Calculated properties

| compound | case | method | remark | smallest-magnitude principal value of the ¹⁴N hyperfine tensor [MHz] | ¹⁴N A-tensor eigenvalue of intermediate magnitude [MHz] | principal ¹⁴N hyperfine coupling constant of largest magnitude [MHz] | core spin-polarisation contribution to the ¹⁴N Fermi contact term [MHz] |
|---|---|---|---|---|---|---|---|
| AlN (aluminum nitride) | hydrogen–magnesium defect pair (H_i–Mg_Al), charge -1, spin 1/2, about Cs symmetry, nucleus: N with 4 Al at 1.87 to 1.92 Å and 1 H at 2.14 Å, 2.14 Å from the atom with the most spin | hybrid DFT (HSE06) | this charge is never the stable one | 8.26 | 8.26 | 16.9 | -2.49 |